Relaxed structures from a DFT study of these cases:
- an S vacancy with added Cl near the interface of amorphous SiO2 on monolayer MoS2
- an S vacancy near the interface of amorphous SiO2 on monolayer MoS2

They can include metastable forms and reference structures, such as a clean host or a free molecule. Learned potentials proposed many of the starting structures, and made any amorphous part.

A periodic cell (ClH8Mo16O86S31Si41, charge -1, net moment 2 μB), relaxed in HSE06+D3(BJ):
183
Lattice="12.6898 0 0 0 10.9897 0 0 0 22.2049" pbc="T T T"
S 11.814 2.718 1.529
S 0.713 5.47 1.544
S 0.748 10.906 1.539
S 2.333 2.702 1.628
S 5.492 2.68 1.593
S 8.66 2.701 1.557
S 3.932 5.433 1.556
S 7.078 5.427 1.57
S 10.25 5.443 1.568
S 2.337 8.188 1.592
S 5.508 8.191 1.563
S 8.669 8.19 1.576
S 11.829 8.178 1.559
S 7.084 10.939 1.565
S 10.257 10.935 1.553
S 3.923 10.955 1.588
Mo 0.679 1.755 3.028
Mo 7.097 1.773 3.109
Mo 10.252 1.789 3.079
Mo 5.516 4.511 3.121
Mo 8.668 4.527 3.103
Mo 11.832 4.543 3.102
Mo 2.286 4.592 3.062
Mo 0.723 7.274 3.103
Mo 3.928 7.267 3.093
Mo 7.088 7.262 3.099
Mo 10.252 7.272 3.105
Mo 2.341 10.021 3.115
Mo 5.51 10.019 3.109
Mo 8.668 10.024 3.097
Mo 11.847 10.007 3.083
Mo 3.951 1.761 3.156
S 8.686 2.693 4.637
S 11.855 2.702 4.605
S 3.898 5.441 4.623
S 10.246 5.444 4.637
S 2.332 8.178 4.633
S 5.508 8.173 4.627
S 8.664 8.188 4.63
S 11.838 8.193 4.639
S 0.731 10.949 4.618
S 7.098 10.933 4.645
S 10.265 10.937 4.604
S 5.544 2.689 4.662
S 0.715 5.449 4.653
S 7.094 5.441 4.651
S 3.929 10.912 4.653
Cl 2.49 2.629 4.977
H 10.961 1.106 6.472
H 4.882 8.821 6.746
H 11.75 6.665 7.054
O 11.003 1.303 7.409
O 4.565 9.435 7.415
H 10.155 8.196 7.64
O 9.588 8.983 7.63
O 10.961 3.998 7.7
O 11.062 6.665 7.725
O 0.605 2.74 7.889
O 7.152 9.839 7.966
Si 11.666 2.594 8.073
Si 5.624 10.088 8.431
O 5.246 0.66 8.61
Si 10.857 5.322 8.622
Si 8.386 9.066 8.681
O 3.095 2.184 8.818
Si 1.543 2.371 9.166
O 7.932 7.599 9.205
O 9.376 5.41 9.252
O 5.517 3.108 9.441
Si 4.546 1.828 9.455
O 6.666 5.362 9.505
O 11.439 2.336 9.68
O 12.032 5.232 9.729
O 0.942 0.963 9.762
Si 8.045 6.135 9.828
O 5.534 9.401 9.889
O 8.782 9.883 10.013
O 1.331 3.526 10.304
Si 5.563 4.479 10.28
O 4.086 5.112 10.261
O 1.704 6.104 10.431
O 11.222 10.8 10.429
Si 12.165 1.117 10.458
Si 0.614 4.93 10.662
O 3.804 7.621 10.709
O 4.383 1.495 11.031
Si 3.19 6.191 11.042
Si 9.701 10.732 10.984
O 9.109 1.258 11.105
Si 4.573 8.956 11.078
O 8.13 6.061 11.447
O 3.452 10.088 11.353
O 5.883 4.34 11.869
O 12.477 1.494 12.005
O 10.58 5.983 12.001
Si 3.753 0.491 12.116
O 9.181 3.666 12.204
O 0.216 5.028 12.248
O 7.02 2.148 12.444
Si 8.639 2.149 12.368
Si 9.177 5.286 12.387
O 5.513 8.775 12.389
O 0.766 10.083 12.518
O 9.686 10.083 12.478
O 2.391 1.14 12.675
O 3.149 5.954 12.654
O 12.528 7.632 12.751
Si 0.861 0.675 12.884
Si 11.913 6.145 12.889
Si 6.101 3.31 13.082
O 4.811 0.127 13.289
Si 0.714 8.777 13.46
Si 5.802 9.862 13.558
O 7.323 10.357 13.582
O 9.126 1.327 13.696
O 4.712 2.799 13.738
O 2.218 8.201 13.685
Si 8.89 10.7 13.755
O 8.931 5.593 13.942
Si 2.81 6.731 14.03
O 6.92 3.947 14.334
O 0.459 0.886 14.422
O 11.467 5.983 14.44
O 1.666 5.996 14.934
O 4.182 6.855 14.888
O 0.103 9.287 14.884
O 5.489 9.168 14.966
Si 9.975 6.045 15.082
O 9.448 10.076 15.117
Si 4.138 2.867 15.255
O 2.867 3.823 15.258
O 9.418 7.485 15.539
Si 0.352 10.738 15.565
O 3.697 1.418 15.794
Si 4.837 7.982 15.839
Si 6.829 3.723 15.935
Si 1.873 4.817 16.029
O 5.26 3.489 16.248
Si 9.3 8.93 16.242
O 10.002 5.018 16.325
O 7.634 2.384 16.392
O 1.753 10.704 16.353
O 11.89 0.222 16.542
O 0.577 3.951 16.512
O 3.677 8.641 16.75
O 7.454 4.946 16.794
O 5.987 7.421 16.843
Si 2.751 0.824 16.958
O 7.888 9.167 17.015
O 10.548 8.979 17.244
O 2.524 5.432 17.384
O 9.702 1.146 17.505
Si 8.921 4.91 17.527
O 1.917 1.999 17.673
Si 8.433 2.079 17.779
Si 11.235 0.854 17.862
Si 0.685 3.037 17.874
Si 6.725 8.435 17.902
O 3.667 0.042 18.025
O 12.033 2.218 18.226
Si 3.884 9.43 18.151
O 9.001 3.508 18.316
O 9.246 6.112 18.521
O 5.471 9.285 18.527
O 0.013 8.561 18.699
Si 11.183 9.126 18.72
O 7.508 1.316 18.854
H 6.575 1.509 18.925
Si 2.164 5.262 18.967
O 11.28 10.726 19.039
O 1.074 4.048 19.074
O 2.751 8.851 19.143
O 7.496 7.844 19.182
O 1.497 6.596 19.557
Si 8.936 7.235 19.637
Si 1.323 8.201 19.602
O 3.544 4.908 19.724
O 10.148 8.332 19.685
H 3.589 4.981 20.679
O 8.801 6.515 21.057
O 0.941 8.742 21.061
H 8.798 7.066 21.848
H 1.552 8.619 21.796

A periodic cell (ClH8Mo16O86S31Si41, charge -1), relaxed in HSE06+D3(BJ):
183
Lattice="12.6898 0 0 0 10.9897 0 0 0 22.2049" pbc="T T T"
S 3.99 0.134 1.328
S 5.662 2.978 1.316
S 7.183 0.19 1.377
S 10.359 0.206 1.421
S 8.79 2.962 1.395
S 7.179 5.688 1.416
S 10.373 5.701 1.442
S 5.577 8.401 1.398
S 8.772 8.445 1.412
S 11.925 8.461 1.447
S 0.815 0.248 1.465
S 11.96 2.948 1.462
S 2.382 2.962 1.476
S 0.845 5.688 1.472
S 3.946 5.656 1.45
S 2.409 8.432 1.458
Mo 4.087 2.009 2.746
Mo 7.185 2.04 2.902
Mo 5.596 4.754 2.926
Mo 7.183 7.521 2.937
Mo 5.579 10.262 2.897
Mo 8.752 10.273 2.934
Mo 10.331 2.04 2.96
Mo 0.815 2.058 3.047
Mo 2.379 4.763 3.049
Mo 8.767 4.78 2.953
Mo 11.928 4.791 2.991
Mo 0.813 7.542 2.985
Mo 3.993 7.506 2.962
Mo 10.341 7.539 2.968
Mo 2.419 10.286 2.95
Mo 11.924 10.291 2.986
S 7.147 0.207 4.439
S 4.012 0.286 4.402
S 5.542 2.91 4.422
S 0.842 0.186 4.522
S 10.303 0.201 4.483
S 8.729 2.946 4.482
S 11.87 2.964 4.513
S 0.793 5.742 4.537
S 4.033 5.678 4.504
S 7.163 5.686 4.471
S 10.33 5.709 4.508
S 5.59 8.445 4.451
S 2.424 8.46 4.499
S 8.74 8.453 4.484
S 11.914 8.459 4.518
Cl 2.116 3.111 4.897
H 4.97 9.21 6.435
H 11.038 6.322 6.79
H 10.526 0.938 6.907
O 11.407 1.247 7.116
O 4.671 9.802 7.135
O 10.932 3.85 7.728
O 11.014 6.494 7.74
H 10.232 8.243 7.761
O 9.646 9.013 7.764
O 0.679 2.708 7.976
Si 11.748 2.494 8.055
O 7.178 9.785 8.07
Si 5.616 10.06 8.398
Si 10.806 5.169 8.664
Si 8.401 8.998 8.778
O 5.34 0.583 8.902
O 3.126 2.074 8.965
O 8.001 7.494 9.212
Si 1.565 2.272 9.265
O 9.328 5.223 9.323
O 5.502 3.093 9.548
Si 4.579 1.784 9.63
O 11.414 2.154 9.63
O 6.617 5.342 9.583
O 5.258 9.051 9.608
O 0.942 0.845 9.791
O 11.974 5.088 9.78
Si 8.037 6.042 9.871
O 8.734 9.769 10.159
O 1.292 3.398 10.42
Si 5.535 4.463 10.389
O 4.069 5.119 10.368
Si 12.153 0.979 10.464
O 1.637 5.98 10.495
O 11.196 10.671 10.454
Si 0.554 4.806 10.73
O 3.596 7.603 10.963
Si 4.5 8.902 10.999
Si 9.697 10.639 11.074
O 9.114 1.172 11.176
O 4.412 1.548 11.225
Si 3.094 6.113 11.165
O 3.5 10.139 11.276
O 8.111 6.001 11.491
O 12.45 1.365 12.014
O 5.857 4.301 11.979
O 10.551 5.946 12.047
Si 3.753 0.452 12.199
O 9.18 3.602 12.234
O 5.609 8.83 12.186
O 0.148 4.918 12.313
Si 8.633 2.09 12.421
Si 9.158 5.222 12.424
O 7.013 2.098 12.489
O 0.784 9.98 12.575
O 9.732 10.029 12.582
O 2.365 1.057 12.739
O 3.025 5.801 12.763
O 12.535 7.54 12.808
Si 0.837 0.578 12.923
Si 11.883 6.072 12.942
Si 6.08 3.233 13.162
O 4.755 10.972 13.386
Si 0.705 8.687 13.534
Si 5.834 9.764 13.489
O 7.323 10.344 13.562
O 9.12 1.286 13.761
O 4.695 2.708 13.828
O 2.198 8.1 13.797
Si 8.883 10.659 13.819
O 8.893 5.514 13.978
Si 2.749 6.611 14.134
O 6.91 3.83 14.428
O 0.411 0.804 14.453
O 11.427 5.923 14.489
O 5.617 8.889 14.813
O 0.062 9.217 14.938
O 4.148 6.702 14.953
O 1.609 5.915 15.07
Si 9.932 5.973 15.119
O 9.374 10.021 15.198
Si 4.11 2.783 15.343
O 2.864 3.774 15.37
O 9.36 7.412 15.568
Si 0.287 10.677 15.614
Si 4.874 7.866 15.802
O 3.622 1.339 15.857
Si 6.814 3.597 16.029
Si 1.843 4.732 16.154
O 5.249 3.359 16.341
Si 9.256 8.846 16.292
O 9.969 4.936 16.35
O 1.663 10.654 16.446
O 7.64 2.273 16.494
O 11.796 0.172 16.556
O 0.552 3.85 16.615
O 3.758 8.683 16.634
O 7.43 4.835 16.876
O 5.965 7.312 16.878
Si 2.695 0.752 17.039
O 7.856 9.071 17.096
O 10.515 8.885 17.276
O 2.474 5.346 17.519
Si 8.913 4.832 17.571
O 9.641 1.027 17.666
O 1.895 1.925 17.792
Si 11.197 0.749 17.931
Si 8.414 2.027 17.909
Si 0.646 2.943 17.983
Si 6.692 8.312 17.951
Si 3.877 9.342 18.11
O 3.626 10.94 18.079
O 11.997 2.108 18.305
O 9.042 3.449 18.386
O 9.234 6.068 18.521
O 5.453 9.199 18.546
O 12.672 8.394 18.679
Si 11.171 9.001 18.745
H 6.731 0.864 18.875
O 2.74 8.647 19.01
O 7.419 1.502 19.06
Si 2.107 5.162 19.103
O 11.308 10.592 19.075
O 1.005 3.958 19.187
O 7.441 7.718 19.247
Si 1.309 8.105 19.582
O 1.447 6.5 19.701
Si 8.91 7.149 19.677
O 10.127 8.23 19.721
O 3.479 4.797 19.863
H 3.515 4.851 20.82
O 0.983 8.832 20.97
O 8.847 6.489 21.127
H 8.036 6.136 21.502
H 1.607 8.764 21.704

A periodic cell (ClH8Mo16O86S31Si41, charge -2, net moment 1 μB), relaxed in HSE06+D3(BJ):
183
Lattice="12.6898 0 0 0 10.9897 0 0 0 22.2049" pbc="T T T"
S 0.862 0.013 1.484
S 7.209 0.038 1.524
S 10.374 0.043 1.512
S 2.409 2.81 1.509
S 8.769 2.797 1.517
S 11.929 2.808 1.477
S 4.055 5.535 1.489
S 7.184 5.499 1.542
S 10.364 5.528 1.539
S 0.826 5.563 1.479
S 2.455 8.299 1.539
S 5.629 8.279 1.517
S 8.782 8.266 1.533
S 11.937 8.273 1.514
S 4.045 0.131 1.602
S 5.543 2.731 1.611
Mo 0.821 1.85 2.967
Mo 10.368 1.891 3.035
Mo 2.432 4.662 2.973
Mo 0.842 7.371 3.043
Mo 4.039 7.36 3.041
Mo 11.968 10.104 3.034
Mo 7.243 1.841 3.076
Mo 5.608 4.607 3.084
Mo 8.778 4.611 3.076
Mo 11.964 4.624 3.05
Mo 7.197 7.34 3.064
Mo 10.373 7.366 3.063
Mo 2.445 10.125 3.069
Mo 5.665 10.091 3.068
Mo 8.789 10.107 3.052
Mo 3.876 1.96 3.18
S 4.047 0.032 4.603
S 7.224 0.025 4.606
S 10.389 0.043 4.552
S 0.858 0.058 4.574
S 5.634 2.768 4.619
S 8.807 2.782 4.611
S 11.995 2.785 4.556
S 0.871 5.522 4.572
S 4.003 5.522 4.578
S 7.194 5.52 4.617
S 10.385 5.534 4.589
S 2.443 8.276 4.578
S 5.613 8.256 4.59
S 8.781 8.272 4.588
S 11.966 8.288 4.591
Cl 2.642 2.674 5.239
H 10.916 0.993 6.464
H 4.878 8.943 6.608
H 10.963 6.354 6.697
O 10.971 1.232 7.396
O 4.571 9.342 7.431
O 10.953 6.559 7.646
O 10.876 3.922 7.708
H 10.162 8.178 7.687
O 9.614 8.977 7.722
O 0.55 2.697 7.885
O 7.149 9.818 8.009
Si 11.613 2.53 8.051
Si 5.604 10.044 8.429
O 5.215 0.617 8.622
Si 10.773 5.26 8.604
Si 8.371 9.029 8.721
O 3.054 2.153 8.844
Si 1.495 2.342 9.154
O 7.914 7.549 9.212
O 9.31 5.314 9.302
Si 4.508 1.783 9.459
O 5.479 3.065 9.471
O 6.594 5.341 9.532
O 11.388 2.283 9.669
O 11.964 5.242 9.704
O 0.907 0.934 9.77
Si 7.991 6.087 9.841
O 5.486 9.364 9.893
O 8.734 9.821 10.085
O 1.263 3.511 10.28
Si 5.507 4.438 10.303
O 4.02 5.049 10.299
O 1.651 6.086 10.437
O 11.187 10.758 10.447
Si 12.124 1.081 10.453
Si 0.548 4.916 10.629
O 3.78 7.565 10.738
O 4.349 1.438 11.038
Si 9.673 10.692 11.016
O 9.079 1.219 11.133
Si 3.133 6.148 11.059
Si 4.541 8.911 11.084
O 3.411 10.031 11.378
O 8.064 6.029 11.466
O 5.838 4.305 11.895
O 12.438 1.463 12.003
O 10.518 5.975 12.004
Si 3.716 0.443 12.123
O 9.141 3.639 12.221
O 0.149 5.001 12.222
Si 8.603 2.121 12.385
Si 9.123 5.262 12.393
O 5.492 8.742 12.392
O 6.984 2.115 12.458
O 0.725 10.05 12.524
O 9.68 10.064 12.522
O 2.355 1.098 12.684
O 3.077 5.917 12.675
O 12.485 7.603 12.756
Si 0.821 0.645 12.882
Si 11.862 6.119 12.877
Si 6.065 3.273 13.102
O 4.775 0.087 13.301
Si 0.669 8.748 13.468
Si 5.777 9.829 13.559
O 7.296 10.334 13.584
O 9.086 1.31 13.722
O 2.169 8.171 13.707
O 4.676 2.764 13.762
Si 8.859 10.681 13.781
O 8.884 5.569 13.952
Si 2.764 6.702 14.051
O 0.412 0.859 14.419
O 6.892 3.896 14.358
O 11.428 5.946 14.432
O 4.15 6.828 14.889
O 0.052 9.263 14.888
O 1.635 5.973 14.977
O 5.479 9.128 14.969
Si 9.939 6.02 15.082
O 9.402 10.061 15.15
Si 4.103 2.838 15.279
O 2.833 3.797 15.283
O 9.395 7.466 15.536
Si 0.31 10.716 15.566
O 3.662 1.389 15.814
Si 4.811 7.952 15.842
Si 6.796 3.687 15.963
Si 1.847 4.791 16.067
O 5.225 3.466 16.268
O 9.967 4.995 16.325
Si 9.268 8.9 16.261
O 1.713 10.679 16.346
O 7.598 2.358 16.445
O 11.853 0.204 16.547
O 0.546 3.929 16.542
O 3.649 8.62 16.74
O 7.421 4.923 16.805
O 5.953 7.386 16.854
Si 2.711 0.789 16.972
O 7.856 9.123 17.036
O 10.52 8.95 17.256
O 2.504 5.39 17.424
O 9.668 1.133 17.506
Si 8.891 4.904 17.533
O 1.874 1.963 17.684
Si 8.416 2.074 17.826
Si 11.199 0.831 17.87
Si 0.652 3.008 17.9
Si 6.687 8.398 17.921
O 3.613 0 18.039
O 11.994 2.195 18.238
Si 3.846 9.392 18.156
O 8.98 3.513 18.34
O 9.214 6.123 18.502
O 5.432 9.249 18.531
O 12.665 8.534 18.717
Si 11.148 9.102 18.738
O 7.531 1.312 18.931
Si 2.129 5.229 19.011
O 11.243 10.703 19.044
O 1.046 4.008 19.103
O 2.717 8.789 19.131
O 7.45 7.811 19.205
H 6.842 1.753 19.425
O 1.435 6.56 19.569
Si 1.287 8.167 19.622
Si 8.899 7.216 19.654
O 10.101 8.322 19.698
O 3.503 4.893 19.78
H 3.543 4.946 20.738
O 8.784 6.462 21.05
O 0.929 8.736 21.067
H 1.539 8.635 21.812
H 8.82 6.971 21.869

A periodic cell (H8Mo16O86S32Si41), relaxed in r2SCAN+rVV10:
183
Lattice="12.6898 0 0 0 10.9897 0 0 0 22.2049" pbc="T T T"
S 11.927 2.698 1.546
S 10.34 10.936 1.549
S 2.408 2.703 1.553
S 5.583 2.699 1.554
S 8.753 2.696 1.55
S 3.995 5.442 1.561
S 7.163 5.434 1.558
S 10.339 5.442 1.556
S 0.826 5.453 1.555
S 2.417 8.192 1.588
S 5.581 8.19 1.56
S 8.754 8.191 1.57
S 11.919 8.188 1.566
S 0.82 10.939 1.559
S 3.991 10.94 1.556
S 7.16 10.941 1.553
Mo 0.824 1.784 3.108
Mo 3.995 1.786 3.107
Mo 7.168 1.781 3.11
Mo 10.34 1.78 3.105
Mo 2.407 4.529 3.118
Mo 5.583 4.525 3.118
Mo 8.753 4.523 3.111
Mo 11.927 4.533 3.103
Mo 0.818 7.276 3.122
Mo 4 7.271 3.121
Mo 7.168 7.265 3.112
Mo 10.34 7.271 3.121
Mo 2.408 10.034 3.123
Mo 5.579 10.027 3.115
Mo 8.749 10.026 3.107
Mo 11.923 10.023 3.115
S 11.929 2.709 4.644
S 2.408 2.696 4.669
S 5.582 2.693 4.671
S 8.758 2.691 4.67
S 0.815 5.442 4.676
S 3.995 5.439 4.676
S 7.171 5.437 4.675
S 10.338 5.436 4.665
S 2.41 8.196 4.678
S 5.59 8.186 4.663
S 8.747 8.19 4.668
S 11.921 8.193 4.679
S 0.816 10.949 4.676
S 7.166 10.943 4.67
S 10.327 10.935 4.654
S 3.994 10.956 4.667
H 4.791 8.674 6.968
O 11.113 1.365 7.146
H 11.845 6.748 7.279
O 4.583 9.511 7.394
H 10.775 0.553 7.539
O 10.97 3.974 7.663
H 10.222 8.352 7.685
O 9.689 9.165 7.728
O 11.023 6.658 7.774
O 0.625 2.74 7.903
Si 11.684 2.575 8.048
O 7.181 9.858 7.984
Si 5.647 10.095 8.461
Si 10.832 5.275 8.63
O 5.272 0.663 8.659
Si 8.412 9.093 8.719
O 3.098 2.158 8.834
O 8.018 7.57 9.094
Si 1.546 2.347 9.194
O 9.335 5.317 9.226
O 5.511 3.138 9.416
Si 4.559 1.844 9.483
O 6.62 5.419 9.47
O 11.394 2.271 9.632
O 12.003 5.156 9.736
O 0.92 0.932 9.757
Si 8.038 6.124 9.786
O 5.557 9.336 9.883
O 8.728 9.842 10.112
O 4.052 5.13 10.233
O 1.317 3.484 10.345
Si 5.539 4.512 10.26
O 1.656 6.081 10.422
O 11.189 10.766 10.395
Si 12.14 1.085 10.455
Si 0.588 4.893 10.688
O 3.723 7.65 10.67
Si 3.148 6.203 11.024
Si 9.691 10.715 11.034
O 9.112 1.249 11.117
O 4.404 1.55 11.067
Si 4.54 8.955 11.063
O 3.462 10.141 11.29
O 8.119 6.089 11.404
O 5.872 4.369 11.847
O 12.432 1.485 11.998
O 10.566 5.987 11.982
Si 3.746 0.518 12.118
O 9.141 3.677 12.172
O 0.189 5.004 12.272
O 6.977 2.143 12.39
Si 8.601 2.158 12.36
Si 9.149 5.3 12.36
O 5.444 8.75 12.397
O 0.742 10.089 12.492
O 9.725 10.105 12.54
O 2.364 1.159 12.646
O 3.133 5.972 12.637
O 12.536 7.621 12.728
Si 0.839 0.68 12.877
Si 11.892 6.146 12.892
Si 6.062 3.307 13.045
O 4.779 0.113 13.304
Si 0.699 8.783 13.443
O 7.303 10.34 13.528
Si 5.776 9.844 13.556
O 9.064 1.352 13.709
O 4.657 2.8 13.682
O 2.221 8.24 13.665
Si 8.856 10.719 13.78
O 8.881 5.611 13.912
Si 2.787 6.755 14.013
O 6.889 3.913 14.31
O 0.452 0.888 14.42
O 11.419 6.013 14.439
O 1.605 6.032 14.884
O 4.149 6.854 14.896
O 0.064 9.286 14.864
O 5.507 9.15 14.978
Si 9.916 6.06 15.067
Si 4.064 2.872 15.198
O 2.806 3.851 15.191
O 9.376 10.11 15.163
O 9.339 7.497 15.527
Si 0.296 10.738 15.562
O 3.589 1.42 15.717
Si 4.813 7.98 15.849
Si 6.768 3.696 15.916
Si 1.809 4.84 15.972
O 5.19 3.472 16.203
O 9.94 5.018 16.299
Si 9.251 8.931 16.259
O 7.574 2.358 16.386
O 1.671 10.7 16.402
O 11.796 0.23 16.497
O 0.511 3.973 16.455
O 3.649 8.67 16.739
O 7.387 4.931 16.769
Si 2.687 0.85 16.932
O 5.94 7.415 16.884
O 7.855 9.17 17.071
O 10.525 8.956 17.234
O 2.462 5.462 17.326
O 9.618 1.136 17.524
Si 8.856 4.914 17.501
O 1.865 2.041 17.642
Si 11.168 0.864 17.834
Si 8.36 2.097 17.794
Si 0.615 3.066 17.826
Si 6.68 8.432 17.938
O 3.646 0.092 17.986
Si 3.852 9.479 18.132
O 11.967 2.236 18.18
O 8.958 3.522 18.31
O 9.171 6.146 18.471
O 5.442 9.338 18.529
H 6.631 0.946 18.678
O 12.666 8.559 18.712
Si 11.146 9.131 18.714
O 7.381 1.492 18.925
Si 2.121 5.273 18.911
O 0.993 4.091 19.023
O 11.248 10.735 19.018
O 2.719 8.911 19.137
O 7.429 7.849 19.241
O 1.512 6.619 19.548
O 3.511 4.866 19.628
Si 8.893 7.237 19.625
Si 1.306 8.22 19.588
O 10.098 8.348 19.686
H 3.57 4.882 20.585
O 8.812 6.476 21.039
O 0.933 8.749 21.068
H 1.618 8.704 21.745
H 8.909 7.019 21.829
